Simulation summary

At the rVV10 level, Cu₄In₂Al₂S₆TeSe (space group P1) (remark: doubtful: it includes the strain energy of another functional's geometry) shows a mixing enthalpy with respect to P1 Cu₂InAlS₃Se and P1 Cu₂InAlS₃Te of 3.168 meV/atom.